Calculated properties

At the r2SCAN with a full core hole level, a hydroxyl's O at interstitial H (charge +1) in InGaZnO$_{4}$ (amorphous, quench rate = 270 K/ps) (remark: such values missed their lab check; a learned potential made the glass; some sites include a lasting rearrangement of the glass) shows a shift of the centroid of the O K-edge absorption (relative to the same atom without the defect, mean over the 6 sites where it's bonded to 1 In, 1 Ga and 1 Zn) of 1.14 eV and a shift of the centroid of the O K-edge absorption (relative to the same atom without the defect, mean over the 6 sites where it's bonded to 1 In and 2 Zn) of 0.81 eV.
According to r2SCAN with half a core hole, a hydroxyl's O at interstitial H (charge +1) in amorphous indium-gallium oxide (1:2 In:Ga) (remark: such values missed their lab check; a learned potential made the glass; some sites aren't minima in HSE06; some sites include a lasting rearrangement of the glass) has a shift of the centroid of the O K-edge absorption (relative to the same atom without the defect, mean over the 10 sites where it's bonded to 1 In and 1 Ga) of 1.43 eV and a shift of the centroid of the O K-edge absorption (relative to the same atom without the defect, mean over the 4 sites where it's bonded to 1 In and 2 Ga) of 1.28 eV.
According to r2SCAN with half a core hole, the O atom (of those within 4 Å) whose 1s level changes most at an O vacancy (charge +2) in amorphous oxide with a metal composition of In:Ga:Zn = 10:1:1 (remark: such values missed their lab check; a learned potential made the glass; some sites aren't minima in HSE06; some sites include a lasting rearrangement of the glass) has a shift of the centroid of the O K-edge absorption (relative to the same atom without the defect, mean over 33 sites) of -0.19 eV, a shift of the centroid of the O K-edge absorption (relative to the same atom without the defect, lowest of 33 sites) of -0.99 eV, a shift of the centroid of the O K-edge absorption (relative to the same atom without the defect, highest of 33 sites) of 0.54 eV, a scatter (1σ) of the shift of the centroid of the O K-edge absorption (over 33 sites) of 0.30 eV, a shift of the centroid of the O K-edge absorption (relative to the same atom without the defect, mean over the 3 sites where it's bonded to 2 In, 1 Ga and 1 Zn) of -0.42 eV and a shift of the centroid of the O K-edge absorption (relative to the same atom without the defect, mean over the 6 sites where it's bonded to 3 In) of -0.04 eV.